According to harmonic transition-state theory on optB88-vdW//rev-vdW-DF2, MoO2Br2(ads) → MoOBr2(ads) + O(ads) on Mo(321) at a NH precoverage of 12.6 nm⁻² (1.11 nm² cell) (remark: the same calculation in rev-vdW-DF2 missed its lab check on clean surfaces' barriers; the barrier may be far too high, as the top wasn't joined to the reactant; no saddle, as the path falls straight to the products; may be too fast, as any rise to the separated fragments isn't counted) has a log10 of the unblocked reaction probability per gas-surface encounter at 300 °C (no blocking by the layer) of 0.0.